At the PBE+D3(BJ) level, the (100) surface of In2Ga3PAs4 (space group I-4m2) (8.2 Å film) shows an IP of 4.92 eV.
According to optB88-vdW, a 2D sheet of Hf₂SSe₃ (space group C2/m) (1-layer) has an IP of 5.94 eV.
At the PBE+rVV10L level, a 2D sheet of MoS₂Se₂W (space group Pm) (1-layer) shows an IP of 5.50 eV.
According to DFT-LDA, a 2D sheet of Bi₂GeTe₄ (space group R3m) (1-layer) (remark: doubtful) has an IP of 5.25 eV.
At the GGA-PBE level, MgO₆Sr₂W (100) (space group I4/m) (slab thickness = 11.3 Å) shows an IP of 5.35 eV.
At the PBE+D3(BJ) level, a 2D sheet of In₆SSe₂Te₃ (space group Cm) (2-layer slab) (remark: doubtful) shows an IP of 5.06 eV.
According to DFT-LDA, Al₄As₅Ga (100) (space group Imm2) (slab thickness = 4.0 Å) has an IP of 5.74 eV.
At the WC level, InS₂Tl-II (112̄0) (space group R3̄m) (slab thickness = 3.8 Å) shows an IP of 5.72 eV.
At the r2SCAN+D3(BJ) level, a 2D sheet of SSe₃Zr₂ (space group Cm) (2-layer slab) (remark: doubtful) shows an IP of 6.03 eV.
At the DFT-LDA level, rhombohedral Al₄C₃ (112̄0) (slab thickness = 5.0 Å) shows an IP of 4.78 eV.
At the r²SCAN level, zinc-blende CSn (110) (H-terminated 7.1 Å slab) shows an IP of 4.73 eV.
According to GGA-PBE, C₂SiTi (112̄0) (space group R3m) (slab thickness = 9.6 Å) has an IP of 4.22 eV.